{"compound": "amorphous InGaZnO4 of low density (5.53 g/cm³)", "system": "In atom (bonded to 5 O at 2.09 to 2.17 Å), defect-free, quenched sample 3", "method": "r2SCAN with semicore states", "remark": "such values missed their lab check, which had only other elements; a learned potential made the glass", "¹¹⁵In quadrupole coupling C_Q (eQV_zz/h) [MHz]": -177}